First-principles data

PBEsol on r²SCAN+rVV10 geometries predicts that a free-standing (111) film of 6 cation layers cut from polar orthorhombic (Pca21) ZrO2 (polar axis c, with 1 × (OH⁻ added on the positive face and H⁺ added on the negative face), doped with 1 Sr for Zr and 1 O vacancy per 46 Å² cell, dopants in the middle layers) (remark: not checked against measurements; the doped film is only metastable) has a dopant formation energy with rock-salt SrO as source and monoclinic ZrO2 as sink of 0.964 eV per Sr.
PBEsol on r²SCAN+rVV10 geometries predicts that a P-3m1 hexagonal La2O3 (0001) film, free-standing, 6 cation layers (orientation referred to a 3.9 × 3.9 × 6.1 Å cell, 2×2 in-plane repeat, clean slab, 2 Sr replacing La and 1 O vacancy per 53 Å² lateral cell, dopants at the surface cation layer) (remark: not checked against measurements) has a solution energy (taking up rock-salt SrO and giving off hexagonal La2O3) of 0.401 eV per Sr and a change in the vacuum level difference across the slab relative to the undoped slab (surface closer to the dopants minus surface farther away) of -0.24 eV.
r²SCAN on r²SCAN+rVV10 geometries predicts that a free-standing Hf0.5Zr0.5O2 slab (parent phase: polar orthorhombic Pca21, orientation: (111), cation layers: 6) (polar axis c, Hf and Zr in alternate planes, with 1 × (OH⁻ added on the positive face and H⁺ added on the negative face), doped with 1 Sr for Hf and 1 O vacancy per 45 Å² cell, dopants in the outermost cation layer at the polarization's positive face) (remark: not checked against measurements; includes a lasting rearrangement of the host) has a dopant formation energy with rock-salt SrO as source and monoclinic HfO2 as sink of -1.771 eV per Sr.